Crystal, Symmetry, Case, Functional, Remark, Result, experiment
MnIrCoAl, F-43m, "(110) surface plane, film 10.3 angstroms in thickness", HSE06, doubtful: it includes the strain energy of another functional's geometry, surface energy per unit area 1.95 J/m^2, -
Y2Ni4ZnAs3, P-4m2, "neutral yttrium monovacancy, 30-atom cell, chemical potentials of the pure elements", HSE06, doubtful: it includes the strain energy of another functional's geometry, E_f 4.62 eV, -
HfZrMoN3, P63mc, "neutral antisite molybdenum on the zirconium sublattice, 48-atom cell, chemical potentials of the pure elements", r2SCAN, -, E_f 2.66 eV, -
AuIn8, I4/mmm, "(100) surface plane, film 9.8 angstroms in thickness", MS-B86bl, doubtful: it includes the strain energy of another functional's geometry, surface energy per unit area 0.31 J/m^2, -
K5AuO2Te, P4/mmm, "lead-for-gold substitution, on 1 of 4 sublattice sites", EV93, -, calculated largest spacing between adjacent energy levels near the Fermi level 0.767 eV; calculated ε(lowest unoccupied) − ε(highest occupied) 0.767 eV, -
MnPdAl2, P4/mmm, "(110) surface plane, film 4.0 angstroms in thickness", optB86b-vdW+SOC, -, DOS within ~0.2 eV of E_F 0.609 states/eV per atom; largest atomic spin magnetic moment 2.981 μ_B; maximum absolute local orbital moment 0.017 μ_B, -
TiFe2Rh, -, "(110) film, about 8 Å thick, with Co for the outermost Fe", PBEsol, -, DOS within ~0.2 eV of E_F 0.994 states/eV per atom; spin polarization P close to the Fermi level -34.73 %; largest atomic spin magnetic moment 2.810 μ_B, -
MoCo2Al, P4/mmm, "(110) surface plane, film 3.8 angstroms in thickness", r2SCAN, -, workfunction 4.60 eV, -
Ca2PdAl3, R-3m, "neutral aluminum monovacancy, 24 atoms/cell", r2SCAN, -, DOS within ~0.4 eV of E_F 0.448 states/eV per atom, -
ilmenite-type cadmium metastannate, -, "phosphorus-for-cadmium substitution, on 1 of 8 sublattice sites", HSE06, doubtful, calculated largest spacing between adjacent energy levels near the Fermi level 1.434 eV, "undoped CdSnO3 (ilmenite, R-3): band gap = 3.07 eV"
Pd5AuCu2, I4/mmm, "neutral C interstitial, 32-atom cell, from the pure elements", vdW-DF2, doubtful: it includes the strain energy of another functional's geometry, E_f 2.84 eV, -
TaCrAlC, P63mc, "(10-10) surface plane, film 7.7 angstroms in thickness", PBEsol+DMFT, -, largest lasting magnetic moment of any d shell in the paramagnetic regime 3.037 μ_B; largest instantaneous d-shell magnetic moment 3.399 μ_B, -
YSc2In3N6, Cm, "neutral nitrogen monovacancy (next to 3 In, 2 Sc and 1 Y), 24-atom cell, chemical potentials of the pure elements", WC, doubtful: it includes the strain energy of another functional's geometry, E_f 2.74 eV, -
Mg2TiAu3, P4/mmm, "(110) surface plane, film 4.5 angstroms in thickness", MACE-MPA-0 (machine-learned potential), -, surface energy per unit area 0.92 J/m^2, -
HfSn3S7Se, R3m, "neutral tin self-interstitial, 24 atoms/cell", optB86b-vdW, -, calculated ε(lowest unoccupied) − ε(highest occupied) 0.000 eV, -
Ta3W4, I4/mmm, "(001) surface plane, film 11.3 angstroms in thickness", r2SCAN, -, DOS within ~0.2 eV of E_F 0.911 states/eV per atom, -